DD-r2SCAN gives an Al–Al defect pair (AlSi–AlSi) in 4H-silicon carbide (in its lowest form at each charge) (remark: the pair may not be bound; not checked against measurements) a relaxation volume (charge -2, Fermi level at the valence band top) of 7.8 Å³, a relaxation volume (charge -2, Fermi level at the conduction band bottom) of 6.8 Å³, a slope of the formation energy with tensile biaxial strain in the (001) plane (charge -2, Fermi level at the valence band top) of -153 meV/%, a slope of the formation energy with tensile strain under uniaxial stress along [100] (charge -2, Fermi level at the valence band top, minimum over orientations) of -62 meV/% and a slope of the formation energy with tensile strain under uniaxial stress along [100] (charge -2, Fermi level at the valence band top, maximum over orientations) of -59 meV/%.

DFT-PBEsol predicts that a foreign Si atom on the (111) crystal face of aluminum (space group #225) (unreconstructed, with the B step (close-packed, with a triangular microfacet), on the vicinal (332) surface with terraces 13.1 Å wide, one Si per 8.5 Å of step, with Si attached to the step as an adatom) has a height above the unrelaxed step edge of -0.27 Å, an offset from the unrelaxed step edge towards the lower terrace of 2.06 Å and a shortest Si-Al distance of 2.52 Å.

harmonic transition-state theory on optB88-vdW//rev-vdW-DF2 gives the reaction Al(N(CH3)2)F* → AlF* + N(CH3)2* on Al-terminated D023-ZrAl3(110) (remark: the same calculation in rev-vdW-DF2 missed its lab check on barriers) a log10 of the forward rate constant in s⁻¹ (200 °C) of 4.2, a log10 of the forward rate constant in s⁻¹ (300 °C) of 5.8, a log10 of the forward rate constant in s⁻¹ (400 °C) of 7.0 and a log10 of the backward rate constant in s⁻¹ (300 °C, per site at unit coverages) of 7.3.

HSE06 on r2SCAN+rVV10 geometries gives Sr and Si co-doped wurtzite AlN (12.5% and 12.5% of cation sites, respectively) (stress-free, one quasi-random Al36Sr6Si6N48 cell, lowest unconstrained path found for polarization reversal in 48 formula units) (remark: not checked against measurements) a switching barrier of 56.0 meV per formula unit.

ωB97X-D3(BJ) gives the reaction of Mo(CH3O)2Cl3 with CH3OH to form Mo(CH3O)3Cl2 and HCl in the gas phase a Mo-O distance (new bond in the first product) of 1.81 Å, a Mo-O Mayer bond order (new bond in the first product) of 1.05, a Hirshfeld charge on the Mo in the first product of 0.84 e, a H-Cl distance (new bond in the second product) of 1.28 Å and a H-Cl Mayer bond order (new bond in the second product) of 0.99.

RPBE-D3(0) on r2SCAN+rVV10 geometries gives one F atom on free-standing monolayer h-BN with a single-ring six-atom nanopore (remark: r2SCAN+rVV10 missed the one such barrier measured; the top is no saddle, but the path's highest minimum; partly strain, at r2SCAN+rVV10's lattice constant) an energy relative to the free atom (at the transition state for passing through) of -5.39 eV, an energy relative to ½ F2 (at the transition state for passing through) of -4.41 eV and an energy relative to an adatom on the pristine sheet (at the transition state for passing through) of -3.59 eV.

r2SCAN+rVV10 on r2SCAN geometries predicts that an extra Ge atom in amorphous SiBCN with 8% H (Fermi level at mid-gap) (remark: not checked against measurements; the glass is a bond-switching model; no lower charge was tried; the guest binds to a flaw of the glass in some cells) has a most stable charge state of 0.00 e.

DFT-HSE06 predicts that O-site N with added H close to the a-Al2O3/a-InGa3Zn2O8 interface (6.3 Å into the amorphous InGa3Zn2O8 from interface 1) (remark: one site in one model; not checked against measurements) has a binding energy (positive if bound) relative to a free H atom (charge +1 before and after) of 3.54 eV, a binding energy (positive if bound) relative to a free H atom (charge 0 before and after) of 4.37 eV and a binding energy (positive if bound) relative to a free H atom (Fermi level at the CBM of amorphous InGa3Zn2O8) of 3.50 eV.

DFT-r2SCAN predicts that an O atom (bonded to 1 Ga and 2 Zn; 2.87 Å from the defect) at an O vacancy holding two H (charge 0; as two H on metals; the missing O was bonded to 1 Ga and 3 Zn; nearest metals Ga at 1.7 Å, Zn at 2.2 Å, Zn at 2.4 Å, Zn at 2.5 Å and Zn at 3.3 Å) in amorphous Ga-Zn oxide (Ga:Zn = 1:2) (remark: such values missed their lab check; a learned potential made the glass; includes a lasting rearrangement of the glass) has a quadrupole coupling C_Q of ¹⁷O of 4.70 MHz and a field-gradient asymmetry η of 0.32.

rev-vdW-DF2//r2SCAN+rVV10 predicts that the reaction Hf(NMe2)3* + F* + HNMe2(g) → Hf(NMe2)4* + HF(g) at a top Hf atom (originally bonded to 6 F) on amorphous HfF4 (a-HfF4) (1.39 nm² cell) (remark: not checked against measurements; a state may be metastable; one site of one small amorphous model) has a reaction energy of the ligand's uptake of 1.68 eV.

RPBE//rev-vdW-DF2 predicts that SiH3SiHSiH3 adsorbed on Si-terminated MnP-type RhSi(011) (axes b < a < c) precovered with 4.4 PF3 per nm² (1.58 nm² cell) (remark: the same calculation in rev-vdW-DF2 missed its lab check on clean surfaces; an adsorbed state may be short-lived; an adsorbate has partly split) has a change in adsorption energy from the clean surface (positive if weaker) of 2.50 eV.

transition-state theory with Eckart tunneling on CCSD(T)//ωB97X-D3(BJ) predicts that the vapor-phase conversion of GeH4 and TiCl4 into GeH3Cl and TiHCl3 by exchange of ligands (remark: not checked against measurements; its basis overbinds saddles with such heavy atoms, so the barrier is probably too low) has a log10 of the rate constant in cm³ molecule⁻¹ s⁻¹ (100 °C, high-pressure limit) of -33.7, a log10 of the rate constant in cm³ molecule⁻¹ s⁻¹ (200 °C, high-pressure limit) of -29.2, a log10 of the rate constant in cm³ molecule⁻¹ s⁻¹ (300 °C, high-pressure limit) of -26.3 and a log10 of the rate constant in cm³ molecule⁻¹ s⁻¹ (400 °C, high-pressure limit) of -24.2.

DD-PBE0 on HSE06 geometries predicts that Hf on Al's site next to a vacancy of Al in wurtzite AlN (space group P63mc) (charge 0, spin 1, about Cs symmetry, nucleus: Al with 4 N at 1.87 to 1.89 Å, 1.87 Å from the atom with the most spin, mean of 2 alike, the lower in isotropic coupling's size of 2 such) (remark: the isotropic part lacks core polarization) has an isotropic ²⁷Al hyperfine coupling a of -14.5 MHz and an axial ²⁷Al hyperfine coupling b (A∥ = a + 2b) of 0.60 MHz.

DFT-HSE06 gives Cu_i near the SiO2/Si0.75Ge0.25(001) interface, Si0.75Ge0.25 strained to Si (2.3 Å into the Si0.75Ge0.25 from interface 2, bonded to 1 Ge + 5 Si at charge +1, Fermi level at the VBM of Si0.75Ge0.25, against fcc Cu) (remark: one site in one model; a hybrid's energy for a metal is a doubtful reference; not checked against measurements) a formation energy (charge +1) of 0.89 eV.

RPBE//r2SCAN+rVV10 gives the reaction MoCl5 → MoCl4* + Cl* (dissociative adsorption) on clean Pd(111) (1.05 nm² cell) (remark: r2SCAN+rVV10 missed its lab check on barriers; its electronic state is in doubt) an activation barrier (from the adsorbed state) of 0.12 eV, a transition-state energy (relative to the separated reactants) of -0.82 eV and a reverse barrier of 0.19 eV.

DFT-r2SCAN predicts that Ir at the Σ13 (510)[001] symmetric tilt grain boundary in bcc Mo (most stable interstitial site, one solute atom per 0.76 nm²) (remark: this method missed its lab check) has a segregation energy from a substitutional site in bulk Mo (negative if bound) of -0.28 eV.

HSE06 on r2SCAN+rVV10 geometries gives Li-Ti codoped zincblende GaN with 8.33% and 16.7% of the cations replaced, respectively (stress-free, one quasi-random Ga36Ti8Li4N48 cell) (remark: not checked against measurements) a highest filled level relative to the wurtzite phase's (aligned at the anions) of 0.40 eV and a lowest empty level relative to the wurtzite phase's (aligned at the anions) of -0.23 eV.

LAK on r2SCAN geometries gives an O atom (bonded to 1 Ga and 3 Zn; 3.49 Å from the defect) at interstitial H (charge -1; as a hydroxyl; nearest metals Ga at 2.5 Å, Zn at 2.5 Å, In at 3.0 Å, In at 3.0 Å and Ga at 3.0 Å) in a-InGaZnO (In:Ga:Zn = 1:3:6) (remark: such values missed their lab check; a learned potential made the glass; it may ionize in a larger cell; metals trap two of the electrons, and in HSE06 such forms are almost never as stable as charge +1) a quadrupole coupling C_Q of ¹⁷O of -2.45 MHz.

HSE06 on r2SCAN geometries predicts that a Ga atom (bonded to 4 O; 3.47 Å from the defect) at interstitial H (charge -1; as H on metal; nearest metals Zn at 1.7 Å, In at 1.9 Å, Zn at 2.9 Å, Zn at 3.4 Å and Ga at 3.5 Å) in a-InGaZnO (In:Ga:Zn = 2:1:3) (remark: such values missed their lab check; a learned potential made the glass; usually not the lowest form at this charge; includes a lasting rearrangement of the glass) has a quadrupole coupling C_Q of ⁷¹Ga of -9.0 MHz.

LAK on r2SCAN geometries gives an In atom (bonded to 5 O at 2.04 to 2.29 Å) in a-InGaZnO (In:Ga:Zn = 2:1:2) (defect-free, quenched sample 5) (remark: such values missed their lab check, which had only other elements; a learned potential made the glass) a quadrupole coupling C_Q of ¹¹⁵In of 188 MHz.

r2SCAN+rVV10 predicts that the band of the symmetric Ru-O stretch of O bonded to two Ru (one mode per cell) at the reacting site after the step RuO4 → RuO3* + O* on bare Ru(0001) (1.0 nm² cell) (remark: not checked against measurements; the product may have lower forms) has an infrared intensity (per cell, field normal to the surface) of 5.9 km/mol.

RPBE predicts that an O–vacancy defect pair (O_i–V_Al) in Al5Mo (space group #167) (vacancy on the 12c Al site, in a hole beside the vacant site) (remark: not checked against measurements) has a formation energy relative to that of O's most stable site (extreme Al-rich limit, where a native defect costs no energy) of 0.82 eV, a formation energy relative to that of O's most stable site (extreme Mo-rich limit, where a native defect costs no energy) of 0.32 eV and a formation energy relative to that of O's most stable site (chemical potentials midway between their two extremes) of 0.57 eV.

DD-r2SCAN gives C on O's site next to N on O's site in alpha-Al2O3 (space group R-3c) (in its lowest form at each charge) (remark: the supercell may bias an open shell's anisotropy; not checked against measurements) a lowest principal value of the elastic dipole (positive if it expands the crystal) (charge 0) of 0.1 eV, a middle principal value of the elastic dipole (positive if it expands the crystal) (charge 0) of 12.7 eV and a highest principal value of the elastic dipole (positive if it expands the crystal) (charge 0) of 21.4 eV.

DFT-r2SCAN gives a Ca–Cu defect pair (Ca_Hf–Cu_i) in monoclinic hafnium oxide (charge -3) (remark: such values missed their lab check) an initial-state O 1s binding-energy shift from the perfect crystal (one atom 1.7 Å from the defect's centre) of -0.57 eV, an initial-state O 1s binding-energy shift from the perfect crystal (one atom 1.8 Å from the defect's centre) of -0.96 eV, an initial-state O 1s binding-energy shift from the perfect crystal (one atom 2.5 Å from the defect's centre) of -0.97 eV, an initial-state O 1s binding-energy shift from the perfect crystal (one atom 2.7 Å from the defect's centre) of -0.91 eV, an initial-state O 1s binding-energy shift from the perfect crystal (one atom 2.9 Å from the defect's centre) of -0.85 eV and an initial-state O 1s binding-energy shift from the perfect crystal (one atom 3.0 Å from the defect's centre) of -0.43 eV.

HISS predicts that a Se–Zn defect pair (SeSi–ZnSi) in diamond cubic silicon (net spin 1 μB at charge +1 and 0 μB at charge 0) has a mass-weighted displacement ΔQ between the charge states (+1/0) of 1.40 amu^½ Å and a largest displacement of an atom between the charge states (+1/0) of 0.09 Å.

rev-vdW-DF2 gives a single Zr_Ni substitutional defect in the first atomic layer of ferromagnetic Ni(111) a height of Zr above the clean surface's top atoms of 0.45 Å, a displacement of Zr from the lattice site of 0.45 Å, a distance from Zr to the nearest Ni of 2.55 Å, a Bader charge of Zr of 1.36 e, a change in the slab's magnetic moment of -3.6 μB and a largest displacement of a host atom of 0.05 Å.

DFT-HSE06 gives a Ca–Mn defect pair (CaGa–MnGa) in wurtzite gallium nitride (space group #186) (in its lowest form at each charge) (remark: not checked against measurements) a transition level above valence band (+1/0) of 0.88 eV, a pressure coefficient of the transition level's height above the valence band (+1/0) of 4 meV/GPa and a pressure coefficient of the transition level's depth below the conduction band (+1/0) of 34 meV/GPa.

LC-ωPBE-D3(BJ)/SMD//B3LYP-D4 predicts that cleavage of the Si-N bond of SiF2-NH in ring SiF2NH(SiH2NH), a cluster model of silicon nitride, by HF plus H3O⁺ in water (3 further explicit waters, etchant at 1 mol/L, its parts already together, associative path) (remark: this method missed its lab check; in ωB97M-V/SMD it lies below a neighboring minimum, so is no barrier from that side; a structure keeps a stray imaginary mode) has a Gibbs energy of the second transition state relative to the separated reactants (Si-N breaks, 25 °C) of -77.0 kJ/mol.

harmonic transition-state theory on rev-vdW-DF2 gives the reaction SiH3N(CH3)2* → N(CH3)2* + SiH3* on Ni-terminated δ-Ni2Si(100) (axes b < a < c) precovered with 2.9 CH2CHCH2 per nm² (1.05 nm² cell) (remark: this method missed its lab check on clean surfaces' barriers; the barrier may be too high, as the path starts above the reactants' lowest state; the layer rearranges into a higher form than its reference, and a lower one may exist; may be too fast, as any rise to the separated fragments isn't counted) a log10 of the reaction probability per collision from the gas (300 °C, if the layer doesn't block it) of -3.3.

harmonic transition-state theory on RPBE//rev-vdW-DF2 gives the reaction Al(CH3)2(Cp)* → Al(CH3)2* + (Cp)* on Al-terminated NiAl(100) (remark: an adsorbate's ring lies on the surface, and has nearly left its metal; no saddle was found on the path) a log10 of the forward rate constant in s⁻¹ (200 °C) of 13.0, a log10 of the forward rate constant in s⁻¹ (300 °C) of 13.1 and a log10 of the forward rate constant in s⁻¹ (400 °C) of 13.1.

r2SCAN with semicore states predicts that an O atom (bonded to 4 In at 2.10 to 2.26 Å) in a-In-Zn-O (cation ratio In:Zn = 5:1) (defect-free, quenched sample 7) (remark: such values missed their lab check; a learned potential made the glass) has a quadrupole coupling C_Q of ¹⁷O of 2.59 MHz.

r2SCAN on r2SCAN+rVV10 geometries predicts that a t-Hf0.5Zr0.5O2 (101) slab in vacuum (P42/nmc, 6 cation layers) (indexed on a 3.6 × 3.6 × 5.2 Å cell, Hf and Zr in alternate planes, bare, doped with 1 Si for Hf per 45 Å² cell, dopants in the outermost cation layer) (remark: not checked against measurements; the doped film is only metastable) has a solution energy (taking up α-cristobalite and giving off monoclinic HfO2) of 0.532 eV per Si and a change on doping in the vacuum-level step (face near the dopants minus far face) of 0.12 eV.